[HSE06 on r²SCAN geometries (VASP)] SiC (space group P63mc, No. 186), Li occupying an interstitial site at a (5,3)-type triple Shockley fault lying in the (0001) plane, 4H polytype, Zhdanov numbers counted towards the Si face, charge +1 (remark: not checked against measurements; uncertain by about 0.01 eV from the potential step across the fault): ΔE_seg (most stable site in or adjacent to the polar fault vs. the side where the guest is lower in energy, < 0 if bound) = 0.063 eV
[RPBE on r²SCAN geometries] Cu (space group Fm-3m, No. 225), substitutional Se on the Cu site at the (111) intrinsic stacking fault (remark: not checked against measurements): E_seg at the site nearest the fault plane, negative for binding = -0.114 eV